At the vdW-DF2 level, CaO2 (calcium peroxide) [Immm, no. 71] shows a cell volume per atom of 13.6 Å³ per atom.

At the LDA level, C2Si3 [Cm, no. 8] (remark: doubtful: it includes the strain energy of another functional's geometry) shows a formation energy from the elements of 0.47 eV atom⁻¹.

At the r²SCAN level, half-Heusler HfNiPb shows a cell volume per atom of 19.4 Å³ per atom.

At the rVV10 level, BaSrAs2 [P-6m2, no. 187] (remark: doubtful: it includes the strain energy of another functional's geometry) shows a formation energy from the elements of -1.09 eV atom⁻¹.

At the HSE level, PbCd2Te3 [Cc] shows a calculated Eg of 1.90 eV.

At the PET-MAD-S 1.6+D3(BJ) (machine-learned potential) level, AlBNP [P3m1, no. 156] (pressurized to 20 GPa) shows a cell volume per atom of 10.3 Å³ per atom.

According to AM05, LaAuPd2 [R3m] (remark: doubtful: it includes the strain energy of another functional's geometry) has a formation energy from the elements of -0.58 eV atom⁻¹.

According to HSE, LaSc2Ga3 [P4/mmm, no. 123] (+1.6% biaxial (001) strain at constant perpendicular cell length) has a calculated Eg of 0.00 eV.

According to GGA-PBEsol, Cs2SnF3Br [I4mm, no. 107] has a formation energy from the elements of -2.31 eV atom⁻¹.

According to HSE, ZrCr2SiC4 [P3m1, no. 156] has an incompressibility of 201 GPa.

At the PBEsol on HSE06 bands + spin-orbit coupling level, AlB3P4 [Cm, no. 8] (biaxially strained by +1.6% in the (010) plane) shows an orientation-averaged electron mobility at 300 K of 483.6 cm2/V·s, an electron mobility at 300 K averaged over directions in the strained plane of 534.4 cm2/V·s and a cross-plane electron mobility (normal to the strained plane, 300 K) of 382.0 cm2/V·s.

At the Stillinger-Weber (force field) level, HgZnS2 [P3m1, no. 156] (remark: without LO-TO splitting) shows an ω_max(Γ) of 451 cm⁻¹.

According to vdW-DF-cx, Hg2SnGeP4 [I-4, no. 82] (remark: doubtful: it includes the strain energy of another functional's geometry) has a formation energy from the elements of 0.06 eV atom⁻¹.

According to GGA-PBEsol, V5Mo3 [Cmmm, no. 65] has a θD from elastic constants of 401.2 K.

According to BEEF-vdW, BaNiPF [P4/nmm, no. 129] (biaxially strained by -0.8% in the (001) plane) has a calculated Eg of 0.00 eV.

According to r²SCAN, KS (dipotassium disulfide) [P-6m2, no. 187] has a cell volume per atom of 30.6 Å³ per atom.

At the GGA-PBEsol level, AgGaSTe [I2_12_12_1, no. 24] (cell parameters taken from AgInSTe) (remark: doubtful: the gap is so narrow that the bands may be crossed or inverted) shows a calculated Eg of 0.12 eV.

According to GW (G0W0@HSE06), Mg2ZnS3 [P-3m1, no. 164] (cell parameters taken from Mg2ZnSe3) has a calculated Eg of 2.94 eV.

According to r²SCAN, CsKScBiTe4 [P2/m, no. 10] has a static εr of 21.0.

At the GGA-PBEsol level, RbNaZnO2 [C2/c, no. 15] shows a calculated Eg of 1.85 eV.

According to HSE, CrMo3Ru2 [R-3m, no. 166] has a formation energy from the elements of 0.47 eV atom⁻¹.

According to r²SCAN0, Ga4PAs2Sb [P-42m, no. 111] (cell parameters taken from Al4PAs2Sb) has a calculated Eg^dir of 1.701 eV.

At the LDA level, Y6P3TeSe2 [C2/m, no. 12] shows a calculated Eg of 0.00 eV.

According to r²SCAN, In3BiPt [Cm, no. 8] has a density of states N(E) averaged over approximately EF ± 0.4 eV of 0.399 states/eV per atom and a maximum phonon frequency at Γ (simulation cell) of 160.5 cm⁻¹.

According to GGA-PBEsol, Zr5Ag [P4/mmm, no. 123] has an ab-plane ρ × λ of 10.71 10⁻¹⁶ Ω m², a bulk resistivity × MFP, c direction of 17.27 10⁻¹⁶ Ω m², a polycrystalline Poisson's ratio ν (Hill average) of 0.333, a longitudinal sound speed in the polycrystalline material of 4.569 km/s, a vt (polycrystal) of 2.288 km/s and a θD from elastic constants of 275.7 K.

According to HISS, NiSiP2 [P-4m2, no. 115] has a density of states N(E) averaged over approximately EF ± 0.2 eV of 0.246 states/eV per atom and a mean Fermi speed of 7.002 10⁵ m/s.

According to r²SCAN, Sr2SbSnP [P21/m] (remark: without LO-TO splitting) has an ω_max(Γ) of 292 cm⁻¹.

At the TASK level, HgBiOSe [C2, no. 5] shows a directionally averaged hole effective mass (harmonic mean) of 0.902 mₑ.

According to optB88-vdW, LiAg2NbSe4 [P-42m, no. 111] has a conduction-band effective mass of 1.16 mₑ.

At the HISS level, Mg2Cu3P [R-3m, no. 166] (cell parameters taken from Mg2Cu3As) shows a density of states N(E) averaged over approximately EF ± 0.2 eV of 0.242 states/eV per atom.

At the GGA-PBEsol level, Hf4AuZn [Cmmm, no. 65] shows an incompressibility of 133 GPa.

At the HSE03 level, Sr2TaNO3 [Cmcm] (-2.4% biaxial strain in the (010) plane) shows a calculated Eg^dir of 1.689 eV.